Calculated properties

Within r2SCAN+rVV10, monoclinic P21/c Hf<sub>0.5</sub>Zr<sub>0.5</sub>O<sub>2</sub> with 6.25% cation-site Sb doping and 1.56% of O sites vacant for charge compensation (relaxed lattice parameters and positions (zero stress), one Hf<sub>15</sub>Zr<sub>15</sub>Sb<sub>2</sub>O<sub>63</sub> SQS, no configurational averaging) is found to have a mean strain-clamped static permittivity, electronic plus ionic of 19.7, a smallest principal component of the clamped static dielectric tensor of 16.7, an intermediate principal static dielectric constant (strain-clamped) of 20.6 and a maximum principal static dielectric constant, strain-clamped of 21.9. substitutional Cu at a lattice site 0.7 Å below the stepped Ir(211) surface was studied in rev-vdW-DF2 (remark: this method missed its lab check on pure metals), where its formation energy of substitutional Cu on the Ir site (referenced to the elemental solids) equals 0.02 eV and its impurity segregation energy, E(this site) − E(same site type 4.6 Å deep) equals -0.57 eV. Interstitial tantalum (Ta<sub>i</sub>) diffusion in diamond cubic elemental silicon (path: the lowest for long-range travel, charge +1) was studied in r2SCAN (remark: this method missed its lab check), where its lowest principal component of the activation elastic dipole tensor, transition state minus the orientation average of the ground state (positive if the crystal expands) equals 2.3 eV, its intermediate principal value of the saddle-point elastic dipole tensor relative to the orientation-averaged ground state (positive = expansive) equals 5.8 eV and its largest principal value of the saddle-point elastic dipole tensor relative to the orientationally averaged ground-state dipole tensor (positive for lattice expansion) equals 15.4 eV. Within DD-PBE0 on r2SCAN+rVV10 geometries, anatase-type TiO<sub>2</sub> with Ti-site co-doping by 2 Ga and 2 Sb per 8 formula units (lowest-energy configuration found, zero stress, space group P2) (remark: not checked against measurements) is found to have a theoretical bandgap energy of 4.67 eV. Cl_O in the Mo(110)/a-Al<sub>2</sub>O<sub>3</sub>/Mo(110) stack with 6.2 excess O per nm² (3-fold Al-coordinated site in a-Al<sub>2</sub>O<sub>3</sub>, 8.7 Å from the electrode's outermost plane at interface 1, 8.9×10¹³ cm⁻²) was studied in LAK (remark: one site in one model; includes a wider rearrangement of the stack; a lone defect's would differ; not checked against measurements), where its E<sub>f</sub> at the electrode's E<sub>F</sub> (Cl<sub>2</sub> and O<sub>2</sub> molecule references) equals 4.55 eV. The reaction GeH4(g) → GeH3* + H* (dissociative adsorption) at the two atoms of one dimer (bare Si and bare Si) on clean Ge(001)-(2×1) capped with a single atomic layer of Si (2.56 nm² slab cell) was studied in rev-vdW-DF2//r2SCAN+rVV10 (remark: not checked against measurements), where its E<sub>ads</sub> of the unreacted molecule (negative = bound) equals -0.38 eV and its energy change on going from the separated reactants to the product equals -2.10 eV. the aqueous reaction H2O2 + Si(OH)3(OHfF3) → HfF3(OOH) + Si(OH)4 (undissociated molecules at 1 mol/L in pure water, no explicit solvent) was studied in ωB97M-V/SMD//B3LYP-D4 (remark: checked against only a few measurements), where its change in Gibbs energy on reaction at 25 °C equals 5.9 kJ mol⁻¹ and its electronic energy change of the reaction equals 12.5 kJ mol⁻¹. Within r2SCAN ΔSCF, an O atom (neighbours Ga at 1.82 Å (which has 4 O), Zn at 1.92 Å (4 O), In at 2.05 Å (5 O)) in low-density amorphous structure of InGaZnO<sub>4</sub> at 4.75 grams per cubic centimetre (defect-free quenched configuration #3) (remark: not checked against measurements; a learned potential made the glass) is found to have an oxygen 1s core-level binding energy minus its mean value in the film without defects of 0.00 eV. Within r2SCAN with semicore states, an In atom (bonded to 6 O at 2.08 to 2.29 Å) in a-InGaZnO (In:Ga:Zn = 2:3:1) (defect-free quenched configuration #1) (remark: such values missed their lab check, which had only other elements; a learned potential made the glass) is found to have a ¹¹⁵In nuclear quadrupole coupling constant (C_Q) of -250 MHz. a single magnesium atom on the (0001) face of cobalt was studied in transition-state theory on RPBE (remark: the same calculation in r2SCAN+rVV10 missed its lab check on barriers; only a scale, as the barrier is under 3 kT), where its adatom hop rate per path along the easy diffusion direction at 25 °C equals 5.6e+11 s⁻¹, its adatom hop rate per path along the easy diffusion direction at 100 °C equals 7.1e+11 s⁻¹, its adatom hop rate per path along the easy diffusion direction at 250 °C equals 9.3e+11 s⁻¹ and its adatom hop rate per path along the easy diffusion direction at 400 °C equals 1.1e+12 s⁻¹. B substituting for Si at the (112)[1-10] symmetric tilt grain boundary in C11b MoSi2 (1.22 solute atoms per nm²) was studied in RPBE (remark: not checked against measurements), where its segregation energy at the most favorable site relative to the corresponding bulk MoSi<sub>2</sub> site, negative if segregating equals -1.26 eV. Within LC-ωPBE-D3(BJ)/SMD//B3LYP-D4, the aqueous cleavage of the Si-O bond of SiF2-O in the ring SiF2O(SiH2O)4 (a cluster model of SiO2) by water (3 further explicit waters, in pure water, an alternative to the lowest path found, associative path) (remark: this method missed its lab check) is found to have a ΔG‡ at 25 °C (maximum rise in G from the reactants or any prior minimum) of 38.8 kJ mol⁻¹. the reaction Mo(C6H6)2* → Mo(cyclo[CCHCHCHCHCH])(C6H6)* + H* on Mo(110) precovered with 4.6 NH per nm² (1.75 nm² cell) was studied in harmonic transition-state theory on RPBE//rev-vdW-DF2 (remark: any barrier to entering the layer is left out; may be too fast, as any rise to the separated fragments isn't counted), where its log10(s<sub>r</sub>) at 300 °C, with s<sub>r</sub> the reactive sticking coefficient without blocking by the layer equals -14.1. The reaction TiCl4 → TiCl3* + Cl* on TiN(100) (clean surface) (lateral cell area: 1.16 nm²) was studied in r2SCAN+rVV10 (remark: a structure isn't fully relaxed), where its Bader charge on the reacting N atom in the transition state equals -1.88 e and its Bader charge on the reacting Cl atom in the transition state equals -0.72 e. Within HSE06, O-deficient site (V_O) with 2 F added, close to the a-HfO<sub>2</sub>/a-In<sub>2</sub>O<sub>3</sub> interface (distance from interface 1 into the amorphous In<sub>2</sub>O<sub>3</sub>: 0.6 Å) (remark: one site in one model; not checked against measurements) is found to have a passivation energy gain relative to 2 free F atoms (positive = bound), for charge +1 both with and without the added atoms of 7.87 eV and a passivation energy gain relative to 2 free F atoms (positive = bound), for charge 0 both with and without the added atoms of 9.08 eV. an isolated pair of neutral Se and Kr atoms (lowest electronic state found, relative to the separate atoms) was studied in scalar-relativistic MP2 (remark: not checked against measurements), where its interaction energy at a separation of 0.6 Å equals 1100.9 eV, its interaction energy at a separation of 0.7 Å equals 616.7 eV, its interaction energy at a separation of 0.8 Å equals 370.9 eV, its interaction energy at a separation of 0.9 Å equals 236.8 eV, its interaction energy at a separation of 1 Å equals 156.7 eV and its interaction energy at a separation of 1.1 Å equals 105.1 eV.